{"formula": "O-covered Mo(110) (0.50 ML, threefold sites, 2×1)", "case": "intact adsorbed EtSH, at a coverage of 0.89/nm²", "xc": "r2SCAN on r2SCAN+rVV10 geometries", "remark": "at best metastable, as a reacted form is lower", "Φ (with adsorbate) [eV]": 4.01}
{"formula": "bare Cu(111)", "case": "intact adsorbed BCl2, coverage 1.14 per nm²", "xc": "r2SCAN on r2SCAN+rVV10 geometries", "Φ (with adsorbate) [eV]": 4.91}
{"formula": "clean Ir(111)", "case": "intact adsorbed acetylacetone (enol), at a coverage of 0.98/nm²", "xc": "r2SCAN on r2SCAN+rVV10 geometries", "Φ (with adsorbate) [eV]": 4.60}
{"formula": "bare Rh(111)", "case": "reacted CH2 (split into CH (on Rh) and H (on Rh)), coverage 1.01 per nm²", "xc": "r2SCAN on r2SCAN+rVV10 geometries", "remark": "other products may be lower", "Φ (with adsorbate) [eV]": 5.01}
{"formula": "bare NiSi(010), in the setting Pnma, whose b is the shortest axis", "case": "reacted XeF2 (split into Xe (on Ni) and 2 × F (on Si)), coverage 0.89 per nm²", "xc": "r2SCAN on r2SCAN+rVV10 geometries", "remark": "the thin slab distorts; the surface is metastable, as it has a lower form; other products may be lower", "Φ (with adsorbate) [eV]": 4.75}
{"formula": "clean Ru(0001)", "case": "adsorbed product of the step N2H4 → NHNH2* + H* (N2H4 dissociates at a bond to H), at a coverage of 0.99/nm²", "xc": "r2SCAN on r2SCAN+rVV10 geometries", "remark": "the product may have lower forms", "Φ (with adsorbate) [eV]": 4.05}
{"formula": "clean W(110)", "case": "reacted tricarbonyl(2,3-dimethylbutadiene)ruthenium (split into C8H10O2Ru (on W) and CO (on W)), at a coverage of 0.88/nm²", "xc": "r2SCAN on r2SCAN+rVV10 geometries", "remark": "other products may be lower", "Φ (with adsorbate) [eV]": 4.29}
{"formula": "clean Co(0001)", "case": "reacted EtSH (split into C2H5S (on Co) and H (on Co)), at a coverage of 1.19/nm²", "xc": "r2SCAN on r2SCAN+rVV10 geometries", "remark": "other products may be lower", "Φ (with adsorbate) [eV]": 4.01}
{"formula": "bare CoSi₂(111) slab whose topmost trilayer is Si–Co–Si", "case": "intact adsorbed CF2, at a coverage of 0.91/nm²", "xc": "r2SCAN on r2SCAN+rVV10 geometries", "remark": "at best metastable, as a reacted form is lower", "Φ (with adsorbate) [eV]": 5.42}
{"formula": "bare, unpassivated (110) RuAl", "case": "reacted F2 (split into 2 × F (on Al and Ru)), at a coverage of 1.00/nm²", "xc": "r2SCAN on r2SCAN+rVV10 geometries", "remark": "other products may be lower", "Φ (with adsorbate) [eV]": 5.03}
{"formula": "bare, unpassivated (110) NiAl", "case": "intact adsorbed MeNH2, at a coverage of 1.08/nm²", "xc": "r2SCAN on r2SCAN+rVV10 geometries", "Φ (with adsorbate) [eV]": 3.69}
{"formula": "bare C54-TiSi2(001)", "case": "intact adsorbed CoCp(CO)2, coverage 0.64 per nm²", "xc": "r2SCAN on r2SCAN+rVV10 geometries", "remark": "the thin slab distorts; the surface is metastable, as it has a lower form; at best metastable, as a reacted form is lower; a bond of the surface opens", "Φ (with adsorbate) [eV]": 3.67}
{"formula": "TiN(111) covered by 2/3 ML O + 1/3 ML OH, both on the N sites that continue the bulk lattice", "case": "intact adsorbed AlCl3, at a coverage of 1.08/nm²", "xc": "r2SCAN on r2SCAN+rVV10 geometries", "remark": "an idealized termination", "Φ (with adsorbate) [eV]": 5.22}
{"formula": "clean Ta(110)", "case": "reacted EtOH (split into C2H5O (on Ta) and H (on Ta)), at a coverage of 0.81/nm²", "xc": "r2SCAN on r2SCAN+rVV10 geometries", "remark": "other products may be lower", "Φ (with adsorbate) [eV]": 4.24}